{"compound": "magnesium zinc cadmium selenide (MgZnCdSe3)", "space_group": "No. 1", "method": "SOGGA", "mean electron mass [m_e]": 0.12}
{"compound": "magnesium hafnium fluoride (MgHfF6)", "space_group": "No. 225", "method": "LDA", "mean electron mass [m_e]": 0.61}
{"compound": "AuSeCl", "space_group": "P-1", "method": "LDA", "mean electron mass [m_e]": 0.29}
{"compound": "lead zinc mercury sulfide (PbZnHg2S4)", "space_group": "No. 121", "method": "GLLB-SC", "mean electron mass [m_e]": 0.33}
{"compound": "BaSrSbF", "space_group": "No. 129", "method": "PBEsol", "remark": "doubtful", "mean electron mass [m_e]": 1.46}
{"compound": "double perovskite LiLa2NbO6", "method": "PBEsol", "mean electron mass [m_e]": 2.05}
{"compound": "lutetium orthotantalate", "space_group": "No. 12", "method": "SOGGA11", "mean electron mass [m_e]": 1.04}
{"compound": "lithium cadmium iodide (Li2CdI4)", "space_group": "No. 121", "method": "PBEsol", "mean electron mass [m_e]": 0.37}
{"compound": "magnesium zinc selenide (MgZn3Se4)", "space_group": "No. 215", "method": "r2SCAN-L", "mean electron mass [m_e]": 0.15}
{"compound": "BiAsTe3", "space_group": "No. 8", "method": "HSE06+D3(BJ)", "mean electron mass [m_e]": 0.14}
{"compound": "Al2TeSe", "space_group": "No. 187", "method": "r2SCAN+D3(BJ)", "mean electron mass [m_e]": 0.55}
{"compound": "Li2Zn2AsP", "space_group": "No. 8", "method": "r²SCAN", "remark": "doubtful", "mean electron mass [m_e]": 0.21}
{"compound": "indium gallium selenide (InGaSe3)", "space_group": "No. 11", "method": "rVV10", "remark": "doubtful: the gap is so narrow that the bands may be inverted", "mean electron mass [m_e]": 0.10}
{"compound": "magnesium vanadium oxide (Mg4VO5)", "space_group": "No. 87", "method": "PBEsol", "remark": "not the ground state", "mean electron mass [m_e]": 0.35}
{"compound": "CuHg2GaTe3S", "space_group": "Cm", "method": "HSE06", "mean electron mass [m_e]": 0.06}
{"compound": "Sr3Sc2Cu2O5Se2", "space_group": "No. 139", "method": "r²SCAN", "mean electron mass [m_e]": 0.34}
{"compound": "Ba2Sr4Se3Te3", "space_group": "No. 12", "method": "r2SCAN+rVV10", "remark": "doubtful", "mean electron mass [m_e]": 0.38}
{"compound": "cesium sodium titanium telluride (Cs2Na2TiTe4)", "space_group": "No. 21", "method": "r²SCAN", "remark": "doubtful", "mean electron mass [m_e]": 4.91}
{"compound": "TlCdFI2", "space_group": "No. 11", "method": "HSE06", "remark": "doubtful", "mean electron mass [m_e]": 0.54}
{"compound": "sodium strontium cadmium chloride (Na2SrCdCl6)", "space_group": "No. 225", "method": "AK13", "mean electron mass [m_e]": 0.73}
{"compound": "lithium aluminum niobium oxide (LiAl2NbO6)", "space_group": "No. 146", "method": "TASK", "remark": "doubtful", "mean electron mass [m_e]": 2.88}
{"compound": "Al4Si4As3P", "space_group": "No. 8", "method": "rev-vdW-DF2", "remark": "doubtful", "mean electron mass [m_e]": 0.37}
{"compound": "KSnClI2", "space_group": "No. 11", "method": "r2SCAN+rVV10", "mean electron mass [m_e]": 0.61}
{"compound": "francium copper bromide (Fr4CuBr3)", "space_group": "No. 65", "method": "PBEsol", "mean electron mass [m_e]": 0.52}